Computed values

Calculations on the reaction Ru(chd)(CO)2* + H2 → Ru(chd)(CO)2(H2) (which leaves the surface) on TiN(111), with a full layer of O in the places of the next N, and H on one O in three, carrying the product of Ru(chd)(CO)3 → Ru(chd)(CO)2* + CO (simulation cell cross-section 0.93 nm²) with rev-vdW-DF2//r2SCAN+rVV10 (remark: not checked against measurements) yield an Ea from the adsorbed state of 0.52 eV, a transition-state energy referenced to the reactants at infinite separation of 0.39 eV, an energy of the adsorbed products relative to the separated reactants of -0.18 eV, a net reaction energy with reactants and products at infinite separation of 0.51 eV and a byproduct desorption energy, E_des of 0.68 eV.
With transition-state theory on r2SCAN+rVV10, we obtain for the reaction MoCl5 → MoCl4* + Cl* at a full inhibitor layer of butanethiol (bound by BuSH → C4H9S* + ½ H2; 5.3 per nm²), less one molecule per cell, on W(110)-(2×1)-O (0.5 ML, threefold hollow sites) (cell footprint 1.70 nm², gas pressure set to 10 Pa) (remark: not checked against measurements; an unconfirmed saddle; each molecule is taken to wait as the bound ion; the adsorbed precursor is ionized, so this holds only at about one per cell; the reference layer relaxed to a lower form; with estimated vibrations) a log10 of the frequency factor for reaction of the adsorbed molecule in s⁻¹ at 400 °C of 12.4 and a decadic logarithm of the rate coefficient in s⁻¹ for reaction out of the adsorbed state at 400 °C of 6.5.
Calculations on the reaction C6H15Si* + H2O → C6H16OSi + H* at a full inhibitor layer of butyl(dimethylamino)dimethylsilane (bound by SiMe2(nBu)(NMe2) + H* → SiC6H15* + C2H7N; 2.5 per nm²) on amorphous HfO2 surface with an OH density of 6.7 nm⁻² (cell footprint 1.19 nm², gas pressure set to 10 Pa) with transition-state theory on ωB97M-V//r2SCAN+rVV10 (remark: r2SCAN+rVV10 missed its lab check on layers' densities and losses; one patch of a glass that a learned potential made; other bonds change too; the loss may only thin the layer; the saddle may be that of another motion; with estimated vibrations) yield a log10 of the net rate per site in s⁻¹ at 150 °C, for this reaction in the absence of competing ones of -7.2, a log10 of the net rate per site in s⁻¹ at 250 °C, for this reaction in the absence of competing ones of -4.2, a log10 of the net rate per site in s⁻¹ at 350 °C, for this reaction in the absence of competing ones of -2.2 and a log10 of the net rate per site in s⁻¹ at 450 °C, for this reaction in the absence of competing ones of -1.0.
Calculations on the reaction MoCl5 → MoCl5* (between the inhibitors) at a full inhibitor layer of butanethiol (bound by BuSH → C4H9S* + ½ H2; 5.9 per nm²), less one molecule per cell, on clean Cu(100) surface (simulation cell cross-section 1.01 nm²) with r2SCAN+rVV10 (remark: not checked against measurements; the inhibitors move aside, over an unknown barrier; the reference layer relaxed to a lower form) yield an energy of the adsorbed products relative to the separated reactants of -2.73 eV.
Calculations on tris(cyclopentadienyl)lanthanum adsorbed on a full inhibitor layer of (dimethylamino)trimethylsilane (bound by SiMe3(NMe2) + H* → SiC3H9* + C2H7N; 2.8 per nm²) on amorphous SiO2 with 4.1 OH per nm² (1.45 nm² cell, gas at 10 Pa) with transition-state theory on HSE06-D3(BJ)//r2SCAN+rVV10 (remark: not checked against measurements; one patch of a glass that a learned potential made; the slab has a lower form; with estimated vibrations) yield a lg θeq for molecular adsorption at 250 °C, with no reactions considered of -5.5.
With transition-state theory on optB88-vdW//r2SCAN+rVV10, we obtain for the reaction MoF6 → MoF5* + F* on clean Ru(10-10) surface (cell footprint 0.92 nm², gas pressure set to 10 Pa) (remark: r2SCAN+rVV10 missed its lab check on sticking probabilities; its electronic state is in doubt; r2SCAN+rVV10's magnetism here may be an artefact) a log10 of the net rate per site in s⁻¹ at 150 °C, for this reaction in the absence of competing ones of 4.2, a log10 of the net rate per site in s⁻¹ at 250 °C, for this reaction in the absence of competing ones of 4.2, a log10 of the net rate per site in s⁻¹ at 350 °C, for this reaction in the absence of competing ones of 4.1 and a log10 of the net rate per site in s⁻¹ at 450 °C, for this reaction in the absence of competing ones of 3.9.
Calculations on the reaction O-H* + InMe3 → O-InMe2* + CH4 (InMe3 = trimethylindium) at a full inhibitor layer of (dimethylamino)trimethylsilane (bound by SiMe3(NMe2) + H* → SiC3H9* + C2H7N; 2.7 per nm²), less one molecule per cell, on amorphous Al2O3 surface with an OH density of 7.2 nm⁻² (simulation cell cross-section 1.11 nm²) with optB88-vdW//r2SCAN+rVV10 (remark: not checked against measurements; one patch of a glass that a learned potential made; the slab has a lower form) yield a transition-state energy referenced to the reactants at infinite separation of -0.52 eV, an Ea from the adsorbed state of 0.84 eV, an inhibitor-induced shift in transition-state energy (inhibited minus uninhibited surface, each at its best site) of 0.35 eV, an energy of the adsorbed products relative to the separated reactants of -2.50 eV and a net reaction energy with reactants and products at infinite separation of -2.11 eV.
Calculations on the reaction C5H4N* + H2O → pyridine + OH* at a full inhibitor layer of pyridine (bound by pyridine → C5H4N* + H*; 3.8 per nm²) on bare TiSi2(001) in the C54 phase (cell footprint 1.57 nm², gas pressure set to 10 Pa) with transition-state theory on optB88-vdW//r2SCAN+rVV10 (remark: r2SCAN+rVV10 missed its lab check on layers' densities and losses; the slab has a lower form) yield an activation energy of the reaction from the adsorbed state, from the local Arrhenius slope at 250 °C of 0.59 eV, a decadic logarithm of the rate coefficient in s⁻¹ for reaction out of the adsorbed state at 250 °C of 7.7 and a log10 of the reaction probability per surface collision at 250 °C of -5.7.